First-principles data

Task: estimate the PBEsol on r2SCAN geometries result for silicon replacing tantalum in Ta2AlC (P6_3/mmc, No. 194) (remark: not checked against measurements).
Answer: Si impurity formation energy, referenced to bulk Si and bulk Ta 3.47 eV

Task: estimate the HSE06 on r2SCAN geometries result for a Zn atom (neighbours O at 1.96, 2.02, 2.02 and 2.07 Å; nearest metal Zn at 3.17 Å; 2.24 Å from the defect) at interstitial H (charge +1; as a hydroxyl; nearest metals Zn at 2.2 Å, Zn at 2.5 Å, In at 2.6 Å, In at 2.6 Å and In at 2.8 Å) in amorphous InZnO_x (In/Zn = 1/2) (remark: such values missed their lab check; a learned potential made the glass).
Answer: ⁶⁷Zn quadrupole coupling C_Q (eQV_zz/h) -14.5 MHz and asymmetry ηQ of the quadrupole coupling tensor 0.84

Task: estimate the RPBE on r2SCAN geometries result for gallium diffusion by exchange with a vacancy in Mo3Si (Pm-3n, No. 223) (on Mo's site, paired with a vacancy of Mo) (remark: not checked against measurements).
Answer: binding energy of the solute–vacancy pair (positive values mean binding) 0.65 eV

Q: What does r2SCAN+rVV10 on rev-vdW-DF2 geometries give for an ordered monolayer of the sulfonic acid C8H18O3S (R-SO3H → RSO3* + H*, R = octyl, H* on a surface anion) on bare tetragonal SrTiO3(001), SrO-ended (remark: not checked against measurements; a small difference, which magnifies errors)?
A: The differential reaction energy per molecule from 2.20 to 3.30 molecules/nm² (negative = favorable) is -3.4 eV and the differential reaction energy per molecule from 3.30 to 4.95 molecules/nm² (negative = favorable) is -2.7 eV.